v2-sregTM gives W substituting for Nb in HfNb2C3 (space group P-3m1) (1 in 8) a density of states within about 0.4 eV of the Fermi level of 0.310 states/eV per atom.